1. amorphous multicomponent oxide with In, Ga and Zn cations in a mole ratio of 1:1:2, O atom (of a hydroxyl; neighbours Zn at 1.95 Å (which has 4 O), Ga at 2.04 Å (5 O), In at 2.62 Å (4 O); H at 0.981 Å; 0.98 Å from the defect) at interstitial H (charge -1; as a hydroxyl; nearest metals Zn at 2.4 Å, Ga at 2.6 Å, Ga at 2.7 Å, Zn at 3.0 Å and Ga at 3.0 Å): HSE06 on r2SCAN geometries (remark: such values missed their lab check; a learned potential made the glass; metals trap two of the electrons, and in HSE06 such forms are almost never as stable as charge +1) C_Q(¹⁷O) -6.02 MHz, asymmetry parameter η of the electric field gradient tensor 0.75
2. Al1 Ru1 (Pm-3m), unsupported 0.75-nm-thick nanosheet with (100) faces, made, conduction along [011] at 300 K, ordered array of 5.6 hydrogen adatoms per nm² on the upper face of 5 atomic layers ending in aluminum on both sides: PBEsol on rescaled r2SCAN geometries (remark: not checked against measurements) ballistic conductance per unit width G/W 5.30 G₀/nm, ballistic conductance per unit cross-sectional area 0.552 ×10¹⁵ S/m², bulk-normalized ballistic conductance per area 0.403, conductivity ratio σ/σ_bulk assuming equal, constant relaxation times 0.376, ballistic conductance relative to the clean film along the same crystal direction 1.14
3. diamond cubic Si (Fd-3m), germanium–silicon defect pair (Ge_Si–Si_i), C2v-symmetric defect, net charge +2: RPBE at r2SCAN's lattice average Si–Si bond length over 4 bonds to the defect Si in a 64-site supercell with one k-point 2.469 Å
4. tetragonal (P4mm) PbTiO3(001) sandwiched between short-circuited Pt(001) electrodes, 16 cation planes thick, ending in TiO2 below and PbO above, fcc Pt strained to fit the film, abrupt single-domain model, at the bottom electrode: PBEsol with a finer k-mesh on r2SCAN+rVV10 geometries (remark: the same calculation in r2SCAN+rVV10 missed its lab check; a band edge is near the Fermi level in r2SCAN+rVV10, so carriers may spill into the film; includes any change in the interface's bonding) ferroelectric modulation of the electron barrier height (polarisation away from minus towards the electrode) 0.81 eV
5. B2H6 on a (2×2)-O overlayer at hcp hollows on Ru(0001), θ_O = 1/4 ML, coverage 0.99 per nm², reacted: split into B2H5 (on Ru) and H (on Ru), 2 B-H bonds opened: r2SCAN+rVV10 (remark: not checked against measurements; other products may be lower) adsorption energy of the reacted state relative to the gas-phase molecule (negative if exothermic) -2.03 eV
6. the gas-phase dissociative ionization e⁻ + GaEtCl → GaEt⁺ + Cl + 2 e⁻: r2SCAN-D4//ωB97X-D3(BJ) (remark: not checked against measurements) 0 K thermochemical limit for the reaction 10.53 eV
7. 4H-SiC, arsenic–vacancy defect pair (As_Si–V_C), 4H polytype, charge +1, on the C site with 4 Si at 1.88 to 1.90 Å and the Si site with 4 C at 1.89 to 1.90 Å, atom: Si with 3 C at 1.85 to 1.89 Å, 1.9 Å from the defect: HSE06 ΔSCF on r2SCAN geometries (remark: such values missed their lab check; the frozen core may make Si's shifts 10 to 20% too large) Si 2p XPS chemical shift vs. the equivalent site in the defect-free crystal 0.31 eV, ΔEB(Si 2p) relative to the perfect-crystal Si site average 0.29 eV
8. an extra Cu atom in amorphous TiO2, mean over cells' lowest sites: HSE06 on r2SCAN geometries (remark: not checked against measurements; a learned potential made the glass) (2+/+) defect level above the top of the valence band 2.72 eV
9. Au (Fm-3m), tensile loading in the [110] direction, uniaxial stress state: DFT (r2SCAN) (remark: this method missed its lab check; so low a stress is rough, and there may be a later peak) ideal tensile strength (ITS, first local maximum in true stress) 0.98 GPa, ideal strength normalized by Young's modulus 0.019
10. Al1 Sb1 (F-43m), CTB on (111), rotation twin, 3% tensile strain normal to the plane, including the work done against that constant stress: LDA on r2SCAN geometries potential energy offset for electrons across the fault, cation-face side minus anion-face side 0.001 eV
11. amorphous SiO2 surface with an OH density of 4.1 nm⁻², reaction O-H* + (O)2AlCl* → (O)3Al* + HCl (later ligand exchange; following O-H* + AlCl3 → O-AlCl2* + HCl and then O-H* + O-AlCl2* → (O)2AlCl* + HCl; the grafted Al is bonded to two O and one OH of the surface), 1.45 nm² surface cell: transition-state theory on RPBE//r2SCAN+rVV10 (remark: r2SCAN+rVV10 missed its lab check on barriers; one patch of a glass that a learned potential made; the products lie above the transition state) log10[k(100 °C)/s⁻¹] 1.1, log10[k(200 °C)/s⁻¹] 3.6, log10[k(300 °C)/s⁻¹] 5.3, log10[k(400 °C)/s⁻¹] 6.4
12. tetragonal (P4mm) PbTiO3(001) sandwiched between short-circuited Rh(001) electrodes, 17 cation planes thick, ending in TiO2, fcc Rh strained to fit the film, abrupt single-domain model: HSE06 band edges on the r2SCAN+rVV10 line-up (remark: this method missed its lab check; carriers spilled into the film in r2SCAN+rVV10, so barriers and fields reflect a pinned band edge, not the interface) electron barrier height for polarization directed away from the interface 1.14 eV, electron injection barrier at the electrode to which the polarization points 0.11 eV, hole barrier Φh at the interface with negative bound polarization charge 1.75 eV, hole barrier Φh at the interface with positive bound polarization charge 2.78 eV